Formula & Space group & Functional & Result \\
\hline
BiZnF5 & C2/c & r2SCAN & distance between the nearest zinc and fluorine atoms 1.96 Å; distance between the nearest bismuth and fluorine atoms 2.22 Å \\
monoclinic BiK3Br6 & No. 14 & r²SCAN+rVV10 & distance between the nearest bismuth and bromine atoms 2.86 Å; distance between the nearest potassium and bromine atoms 3.18 Å \\